Simulation summary

With r2SCAN, we obtain for Ni at the Cu position (Ni_Cu) in SrAu2Cu (R-3m, No. 166) (1 in 8) a substitution energy of 0.4 eV. With r2SCAN, we obtain for a neutral Cd interstitial (Cd_i) in Cd4HgZnS6 (P3m1, No. 156) (36-atom cell, from the pure elements) a ΔEf of 1.3 eV. Calculations on the SrRuPF (100) surface (P4/nmm, No. 129) (4.0 Å film) with PBEsol yield an ionisation energy of 4.1 eV. With r2SCAN, we obtain for AgAl2In3Se8 (P-4, No. 81) a conduction-band effective mass of 0.19 m₀. Calculations on a slab cut parallel to the (100) plane of TaNb8 (about 10 Å thick) with PBEsol yield a D(E) averaged from about 0.2 eV below to about 0.2 eV above EF of 0.954 states/eV per atom. Calculations on Mn4AgAu3Cu4Al4 (P-43m, No. 215) with PBEsol+DMFT yield a maximum long-time d-shell magnetic moment in the paramagnetic phase of 3.489 Bohr magnetons and a largest instantaneous d-shell magnetic moment of 3.628 Bohr magnetons. With HSE06, we obtain for the PdTl2F6 (110) surface (Fm-3m, No. 225) (9.0 Å film) a surface energy of 0.1 J/m2. Calculations on La4AsTe3 (R-3m, No. 166) with PET-MAD-S 1.6 (machine-learned potential) yield a bulk modulus of 58 GPa. Calculations on the Zr2NiGe2 (010) surface (C2/m, No. 12) (7.9 Å film) with HSE06 yield a calculated energy band gap of 0.0 eV. With r2SCAN, we obtain for Bi at the Ta position (Bi_Ta) in Hf3TaMn4 (P4/mmm, No. 123) (1 in 4) (remark: doubtful: two programs disagree under PBEsol) a substitution energy of 2.0 eV. With r2SCAN, we obtain for Rh at the Ge position (Rh_Ge) in spinel nickel germanate (1 in 4) a total spin magnetic moment of the cell of 15 Bohr magnetons and a maximum local spin moment of 1.643 Bohr magnetons. With TASK, we obtain for a neutral missing Ba atom (v_Ba) (next to 2 Ag and 1 Au) in Ba8AuAg3 (R-3m, No. 166) (24-atom cell) a D(E) averaged from about 0.4 eV below to about 0.4 eV above EF of 0.895 states/eV per atom. With r2SCAN, we obtain for CoCuInSb (Pmn21, No. 31) a cell volume per atom of 17 Å³ per atom. Calculations on As at the Ge position (As_Ge) in scandium monogermanide (C2/c, No. 15) (1 in 14) with r2SCAN yield a lattice constant a of 3.979 angstrom, a lattice parameter b of 10.11 angstrom, a c-axis lattice parameter of 3.792 angstrom, a mean dopant–neighbour distance over the 9 closest atoms of 2.825 angstrom and a relative variation of the volume per atom of 0.054 %. Calculations on Pd at the Ir position (Pd_Ir) in HfIrCu4 (F-43m, No. 216) (1 in 4) with r2SCAN yield a lattice constant a of 6.803 angstrom, a mean dopant–neighbour distance over the 16 closest atoms of 2.862 angstrom and a relative variation of the volume per atom of 0.494 %. With r2SCAN, we obtain for a neutral missing Pd atom (v_Pd) in UPdCu4 (F-43m, No. 216) (24-atom cell) an average outward displacement of the defect's nearest neighbors of -0.007 angstrom and a largest displacement magnitude among host-lattice atoms of 0.039 angstrom. With EAM (force field), we obtain for Ti6MoCu (I4/mmm, No. 139) (remark: doubtful: it relaxed to a cell whose proportions differ from the given one's by over 8%; without LO-TO splitting) a highest phonon wavenumber at q = 0 (without LO–TO splitting) of 280 cm^-1. Calculations on a neutral missing Zr atom (v_Zr) in ordered PbZr0.5Ti0.5O3 (Cm, No. 8) (40-atom cell) with TASK yield a calculated E_gap (HOMO-LUMO) of 1.488 eV. With r2SCAN, we obtain for Co at the Sn position (Co_Sn) in NiAs-type IrSn (8.33% Co) a D(E) averaged from about 0.4 eV below to about 0.4 eV above EF of 0.465 states/eV per atom, a spin polarization near the Fermi level of -11.98 %, a total spin magnetic moment of the cell of 2.991 Bohr magnetons and a maximum local spin moment of 2.378 Bohr magnetons. Calculations on cubic double perovskite Ba2YMoO6 with r2SCAN yield a D(E) averaged from about 0.4 eV below to about 0.4 eV above EF of 0.391 states/eV per atom. Calculations on a neutral Si-on-In antisite defect (Si_In) in Nb4InSiC2 (P-6m2, No. 187) (32-atom cell) with PBEsol yield a D(E) averaged from about 0.4 eV below to about 0.4 eV above EF of 0.450 states/eV per atom. With mBEEF, we obtain for the (100) surface of NiAl2 (I4/mmm) (6.0 Å film) (remark: doubtful: it includes the strain energy of another functional's geometry) a surface energy of 1.6 J/m2. Calculations on the (10-11) surface of MgNi2In4 (R-3m) (11.1 Å film) with HSE12s yield a D(E) averaged from about 0.2 eV below to about 0.2 eV above EF of 0.437 states/eV per atom. With PBEsol, we obtain for a neutral In vacancy (7-fold site) in Rh3In4 (R-3m) (28-atom cell, Rh-rich) a ΔEf of 2.1 eV. Calculations on ZnN6 (P1, No. 1) with HSE06 yield a calculated widest band gap in the vicinity of the Fermi level of 4.979 eV and a calculated E_gap (HOMO-LUMO) of 4.979 eV. With r2SCAN, we obtain for W at the Ta position (W_Ta) (site 1 of 3) in TiTaC2 (P4mm, No. 99) (1 in 12) a substitution energy of 1.7 eV. With r²SCAN+SOC, we obtain for a neutral Pt-on-Pd antisite in PtPdAgGa (P4mm) (32-atom cell) a D(E) averaged from about 0.4 eV below to about 0.4 eV above EF of 0.252 states/eV per atom. With r2SCAN, we obtain for the Ti3Cu2Ga (110) surface (P4/mmm, No. 123) (5.9 Å film) a work function of 3.9 eV. Calculations on a neutral missing La atom (v_La) in lanthanum niobate (P2/c, No. 13) (24-atom cell, from the pure elements) with HSE06 (remark: doubtful: it includes the strain energy of another functional's geometry) yield a ΔEf of 14.7 eV. With PBEsol, we obtain for the Ir3InAl2 (110) surface (P4/mmm, No. 123) (4.2 Å film) a surface energy of 2.2 J/m2. With MACE-MPA-0 (machine-learned potential), we obtain for Mg2Cd5S5Se2 (Cm) a bulk modulus of 48 GPa. With PBEsol, we obtain for ordered Sr0.5Ca2.5Zn2 (P4/mmm, No. 123) a cell volume per atom of 28 Å³ per atom.